rhombohedral Ca3Ni2Al7 (R-3m, No. 166) by r2SCAN => interband ε2 (0.5 eV) 81, interband ε2 (0.75 eV) 45, interband ε2 (1 eV) 34, interband ε2 (1.25 eV) 26, interband ε2 (1.5 eV) 19, interband ε2 (2 eV) 14
triclinic C15H12Ag2N4O6S (P-1, No. 2) by r2SCAN+rVV10 shifted to the HSE06 gap => refractive index at 589 nm (at 29° from a) 1.65, refractive index at 589 nm (at 14° from c) 2.01, refractive index at 589 nm (at 28° from b) 2.04
monoclinic Hf4BCS2 (P2/m, No. 10) by r2SCAN => electrons per atom (filled shells, S 3p) 4.7, band centre from the Fermi level (filled shells, S 3p) -5.41 eV
TiNiZn (Cmcm) by r2SCAN => interband ε2 (0.5 eV) 84, interband ε2 (0.75 eV) 59, interband ε2 (1 eV) 41, interband ε2 (1.25 eV) 29, interband ε2 (1.5 eV) 21, interband ε2 (2 eV) 24
RaZn2Si2O7 (Cmcm) by r2SCAN => energy of formation -2.66 eV per atom
cubic IrHgIn3 (Pm-3m, No. 221) by r2SCAN => states at the Fermi level per eV per atom of its element (Ir 5d) 0.35, states at the Fermi level per eV per atom of its element (Hg 5d) 0.003, states at the Fermi level per eV per atom of its element (In 5s) 0.011, states at the Fermi level per eV per atom of its element (In 5p) 0.25
hexagonal Ca5Al5Sn (P-6m2, No. 187) by r2SCAN => bulk modulus 46 GPa
hexagonal NbFe6P4 (P-6m2, No. 187) by r2SCAN => states at the Fermi level per eV per atom of its element (Nb 4d) 0.38, states at the Fermi level per eV per atom of its element (Fe 3d) 0.33, states at the Fermi level per eV per atom of its element (P 3p) 0.060